Simulation summary

When PbGe₇SeTe₇ (space group #8) is calculated with PET-OMat-S (machine-learned potential), the bulk modulus is 30 GPa.

When Cs₂SeCl₂Br₄ (space group #139) is calculated with MACE-MPA-0+D3(BJ) (machine-learned potential), the bulk modulus is 13 GPa.

When MgY₂Zn₂Cd₂ (space group #1) is calculated with PET-OMat-S (machine-learned potential), the bulk modulus is 56 GPa.

When BaYCo₄P₄ (space group #123) (at 3 GPa) is calculated with MACE-MPA-0 (machine-learned potential), the bulk modulus is 107 GPa.

We ran PET-OMat-S (machine-learned potential) on HfAuMn (space group #107) (remark: not the ground state) and found that its bulk modulus is 70 GPa.

We ran PBEsol on MgTa₂S₄ (space group #44) (at 4 GPa) and found that its bulk modulus is 116 GPa.

We ran MACE-MPA-0 (machine-learned potential) on Mg₃Zn₃S₂Se₄ (space group #8) and found that its bulk modulus is 53 GPa.

When FrKNaSb (space group #164) (on the lattice of FrRbNaSb) is calculated with r2SCAN, the bulk modulus is 8 GPa.

When Mg6O5Se (space group C2/m) is calculated with PBEsol, the bulk modulus is 123 GPa.

We ran r2SCAN on Cu₂InGaSe₄ (space group #82) and found that its bulk modulus is 27 GPa.

We ran MACE-MPA-0 (machine-learned potential) on CeCuPO (space group #166) and found that its bulk modulus is 117 GPa.

When Sr₅O₄Se (space group #12) is calculated with MACE-MPA-0 (machine-learned potential), the bulk modulus is 47 GPa.

We ran PET-OMat-S (machine-learned potential) on W₂Ru₇Co (space group #156) and found that its bulk modulus is 267 GPa.

We ran PET-OMat-S (machine-learned potential) on Nb₂FeIr₃ (space group #65) and found that its bulk modulus is 248 GPa.

We ran MACE-MPA-0 (machine-learned potential) on ZrSc5Ru8In2 (space group P2/m) and found that its bulk modulus is 143 GPa.

We ran PET-OMat-S (machine-learned potential) on Cd2PbSiP4 (space group I-42m) and found that its bulk modulus is 58 GPa.

When Sr₂Pd₂TeSeO₁₂ (space group #5) is calculated with MACE-MPA-0 (machine-learned potential), the bulk modulus is 89 GPa.

We ran PET-OMAD-S (machine-learned potential) on In₄Al₂PSb₅ (space group #156) and found that its bulk modulus is 46 GPa.

When Hg₃BeTe₄ (space group #160) is calculated with r2SCAN, the bulk modulus is 43 GPa.

We ran PBEsol on Sn₄SSe₂Te (space group #123) and found that its bulk modulus is 54 GPa.

We ran SevenNet-0 (machine-learned potential) on MnCo₄Al₅ (space group #123) and found that its bulk modulus is 182 GPa.

When InAlSbAs (space group P3m1) is calculated with PBEsol, the bulk modulus is 54 GPa.

We ran EAM (force field) on Co₂Ag₃Cu₃ (space group #38) and found that its bulk modulus is 126 GPa.

We ran r2SCAN on InS (indium(II) sulfide) (space group #225) (at 1.5 GPa) and found that its bulk modulus is 73 GPa.

We ran SevenNet-0+D3(BJ) (machine-learned potential) on C₁₈H₁₄N₂O₂S₂ (space group #14) and found that its bulk modulus is 18 GPa.

We ran PBEsol on SiSe₂ (silicon(IV) selenide) (space group #12) and found that its bulk modulus is 56 GPa.

We ran MACE-MPA-0 (machine-learned potential) on HfTa₇ (space group #123) and found that its bulk modulus is 174 GPa.

When LiScNiSi (space group #216) is calculated with B3LYP, the bulk modulus is 109 GPa.

When Pb₂GeZnTe₄ (space group #65) is calculated with PET-OMat-S (machine-learned potential), the bulk modulus is 32 GPa.

We ran r2SCAN on Cu₂MnSiS₃Se (space group #8) (on the lattice of Cu2CdSiS3Se) and found that its bulk modulus is 65 GPa.

When NbMnNiAl (space group #216) (on the lattice of NbMnIrAl) is calculated with r2SCAN, the bulk modulus is 109 GPa.

When Fe₆Co (space group #166) is calculated with MEAM (force field), the bulk modulus is 187 GPa.